First-principles data

Compound  System  Functional  Remark  Result
a-Al$_2$O$_3$ with a surface OH coverage of 7.2 per nm²  reaction C3H9OSi* + H2 → C3H10OSi + H* at a full inhibitor layer of (dimethylamino)trimethylsilane (bound by SiMe3(NMe2) + H* → SiC3H9* + C2H7N; 2.7 per nm²), 1.11 nm² cell, gas at 10 Pa  transition-state theory on optB88-vdW//r²SCAN+rVV10  r2SCAN+rVV10 missed its lab check on layers' densities and losses; one patch of a glass that a learned potential made; the slab has a lower form  common logarithm of the net per-site reaction rate in s⁻¹ at 150 °C, competition from other reactions ignored -21.4; common logarithm of the net per-site reaction rate in s⁻¹ at 250 °C, competition from other reactions ignored -16.8; common logarithm of the net per-site reaction rate in s⁻¹ at 350 °C, competition from other reactions ignored -13.7; common logarithm of the net per-site reaction rate in s⁻¹ at 450 °C, competition from other reactions ignored -11.5
clean (100)-oriented TiN surface  reaction [C4H7O]* + Mo(cht)(CO)3 → [C4H7O]Mo(cht)(CO)2* + CO (Mo(cht)(CO)3 = tricarbonyl(cycloheptatriene)molybdenum) at a full inhibitor layer of butanal (bound by butanal → C4H7O* + ½ H2; 5.6 per nm²), less one molecule per cell,, 1.78 nm² cell, gas at 10 Pa  transition-state theory on optB88-vdW//r²SCAN+rVV10  not checked against measurements; a spectator ligand has slipped on or left its metal; from a constrained structure, not a true saddle; the separated products may be too high; with estimated vibrations  common logarithm of the net per-site reaction rate in s⁻¹ at 150 °C, competition from other reactions ignored -17.6; common logarithm of the net per-site reaction rate in s⁻¹ at 250 °C, competition from other reactions ignored -14.4; common logarithm of the net per-site reaction rate in s⁻¹ at 350 °C, competition from other reactions ignored -12.4
amorphous HfO2 with 6.7 OH per nm²  reaction O-H* + Ru(EtCp)2 → O-Ru(EtCp)* + EtCpH (Ru(EtCp)2 = bis(ethylcyclopentadienyl)ruthenium) at a full inhibitor layer of (dimethylamino)trimethylsilane (bound by SiMe3(NMe2) + H* → SiC3H9* + C2H7N; 2.5 per nm²), less one molecule per cell,, 1.19 nm² cell, gas at 10 Pa  transition-state theory on r²SCAN+rVV10  not checked against measurements; from a constrained structure, not a true saddle; one patch of a glass that a learned potential made; with estimated vibrations  common logarithm of the net per-site reaction rate in s⁻¹ at 150 °C, competition from other reactions ignored -18.4; common logarithm of the net per-site reaction rate in s⁻¹ at 250 °C, competition from other reactions ignored -15.3; common logarithm of the net per-site reaction rate in s⁻¹ at 350 °C, competition from other reactions ignored -13.1
bare Mo(110)  reaction MoO2Cl2 → MoO2Cl* + Cl* at a full inhibitor layer of thiophene (bound by thiophene → C4H4S*; 2.6 per nm²), less one molecule per cell,, 1.54 nm² cell, gas at 10 Pa  transition-state theory on optB88-vdW//r²SCAN+rVV10  not checked against measurements; the product can fall back, so it assumes a further step that takes 1 s; with estimated vibrations  common logarithm of the net per-site reaction rate in s⁻¹ at 250 °C, competition from other reactions ignored -4.6; common logarithm of the net per-site reaction rate in s⁻¹ at 400 °C, competition from other reactions ignored -3.6; common logarithm of the net per-site reaction rate in s⁻¹ at 550 °C, competition from other reactions ignored -2.9